First-principles data

* hexagonal lanthanum(III) oxide (P-3m1), vacancy–Ge complex (VLa–GeLa), charge -1, spin 1/2, about C1 symmetry, nucleus: La with 7 O at 2.34 to 2.71 Å, 2.71 Å from the atom with the most spin: DD-PBE0 on HSE06 geometries (remark: this charge is never the stable one; the isotropic part lacks core polarization) ¹³⁹La isotropic hyperfine coupling constant -16.4 MHz, anisotropic HF constant b of ¹³⁹La (defined by A∥ = a + 2b) 0.65 MHz